Simulation summary

Crystal & Symmetry & Case & Theory & Remark & Substitution energy [eV] \\
\hline
ordered Ga$_{0.5}$Al$_{0.5}$As$_{0.5}$Sb$_{0.5}$ & R3m & Si$_\text{As}$, under +0.8% of biaxial strain in the (0001) plane (on the ordered crystal's own axes), 1 in 7 & PBE & doubtful & 1.25 \\
PbSb2Te4 & R-3m & Cl substituting for Te (3-fold site), 1 in 16 & SevenNet-0 (machine-learned potential) & doubtful: it includes the strain energy of another functional's geometry & -0.82 \\
ordered Hf$_{0.5}$Ti$_{0.5}$Se$_2$ & Pc & N$_\text{Se}$ (site 3 of 4), 1 in 16 & r2SCAN & - & 1.12 \\
GeIrPd & P4/nmm & Au$_\text{Pd}$, 1 in 8 & r2SCAN & doubtful: it includes the strain energy of another functional's geometry & 0.38 \\
orthorhombic Ca2Si & Pnma & Co substituting for Ca (4-fold site), 1 in 16 & MACE-MPA-0 (machine-learned potential) & - & 1.59 \\
Li$_3$Pb & Fm-3m & Ag$_\text{Pb}$, 1 in 8 & PET-OMAD-S (machine-learned potential) & - & 0.67 \\
Cu$_2$GaO$_4$Sc & P-3m1 & Hg$_\text{Ga}$, 1 in 4 & LDA & doubtful: it includes the strain energy of another functional's geometry & 4.79 \\
α-Si3N4 & P31c & C substituting for N (site 1 of 4), 1 in 16 & PBE+D3 & doubtful: it includes the strain energy of another functional's geometry & 3.48 \\
AgSn$_2$ & Fm-3m & Al$_\text{Sn}$, 1 in 16 & rev-vdW-DF2 & doubtful: it includes the strain energy of another functional's geometry & 0.18 \\
CdLi$_2$S$_4$Sn & Pmn2$_1$ & Cl$_\text{S}$ (site 2 of 3), 1 in 16 & PBE & - & -0.07 \\
B$_6$Y & Pm-3m & Hf$_\text{Y}$, 1 in 8 & r2SCAN & - & 3.88 \\
As$_2$Cu$_4$Sr & R-3m & Lu$_\text{Sr}$, 1 in 4 & PBEsol & - & 0.24 \\
Th4AsP3 & Im-3m & Si substituting for As, 1 in 4 & PBEsol & - & 1.57 \\
RuCuAl4 & P4/nmm & Mn substituting for Ru, 1 in 4 & r2SCAN & doubtful & 1.44 \\
In6P5As & P3m1 & Se substituting for P (site 5 of 5), 1 in 15 & PET-OMAD-S (machine-learned potential) & - & -0.43 \\
glaserite-type K$_{1.5}$Na$_{0.5}$SeO$_4$ & P-3m1 & Te$_\text{Se}$, 1 in 6 & r2SCAN & doubtful & 0.27 \\
PbSnTa$_6$ & Pm-3 & Ge$_\text{Pb}$, 1 in 4 & PET-MAD-S 1.6 (machine-learned potential) & - & -1.63 \\
ordered Sn$_{0.2}$Ge$_{0.2}$Si$_{0.6}$ & R3m & Sb$_\text{Si}$ (site 2 of 6), 1 in 18 & PBE & doubtful: it includes the strain energy of another functional's geometry & 0.65 \\
ordered Cd$_{0.6}$Hg$_{0.4}$Te & Cm & Bi$_\text{Cd}$ (site 3 of 3), 1 in 9 & PBE & doubtful & 1.57 \\
delafossite AgInO2 & R-3m & Cl substituting for O, 1 in 14 & r2SCAN & doubtful: it includes the strain energy of another functional's geometry & 2.26 \\
ZrCuSiAs & P4/nmm & Ge substituting for As, 1 in 8 & PBE & doubtful: it includes the strain energy of another functional's geometry & 0.46 \\
TiNbAl6 & C2/m & In substituting for Al (next to 8 Al, 1 Nb and 3 Ti), 1 in 18 & r2SCAN & - & 0.77 \\
Al$_2$InP$_3$ & P3m1 & Cd$_\text{In}$, under -2.4% of biaxial strain in the (0001) plane ({111} on the underlying cubic axes), 1 in 4 & PET-MAD-S 1.6 (machine-learned potential) & - & 0.78 \\
Mg3SSeTe & Imm2 & As substituting for S, 1 in 5 & revTPSS & doubtful: it includes the strain energy of another functional's geometry & 2.94 \\